- defect chalcopyrite mercury gallium telluride: r2SCAN+rVV10 density 6.34 g/cm³, energy above competing phases -20 meV/atom, cohesive energy 2.75 eV/atom [measured: density 6.42 g/cm³ (direct experimental density, not x-ray)]
- In5Pt (I4/mcm, tetragonal), no spin: r2SCAN+rVV10 density 9.37 g/cm³, cohesive energy 3.49 eV/atom, states at Fermi level 0.177 per eV per atom
- Ti3Nd2O8I2 (Pbcn, orthorhombic): GGA-PBEsol density 5.52 g/cm³
- barium platinate (BaPtO3) (P63mc, hexagonal): r²SCAN density 8.07 g/cm³, energy above competing phases 23 meV/atom, cohesive energy 4.96 eV/atom
- AgSmF4 (P-6, hexagonal): r²SCAN density 6.87 g/cm³, energy above competing phases -2 meV/atom
- Fe6Ga2Al (C2/m): r²SCAN density 7.40 g/cm³, energy above competing phases 27 meV/atom, cohesive energy 4.27 eV/atom, states at Fermi level 0.41 per eV per atom
- RuSr2H6 (Fm-3m, cubic): r²SCAN density 4.29 g/cm³, energy above competing phases -260 meV/atom, cohesive energy 3.36 eV/atom [measured: density 4.25 g/cm³ (fluorite-type metal lattice)]
- Mn2BaO4 (Pbcn, orthorhombic): r2SCAN+U density 5.18 g/cm³, energy above competing phases 4 meV/atom